Calculated properties

| formula | symmetry | functional | mass per unit volume [g cm⁻³] | E_hull (compound itself excluded from the hull) [meV per atom] | E_coh per atom [eV atom⁻¹] | Fermi-level density of states [per eV per atom] |
|---|---|---|---|---|---|---|
| AlB2Fe2 | Cmmm, orthorhombic | r²SCAN | 5.88 | 5 | 5.37 | 0.13 |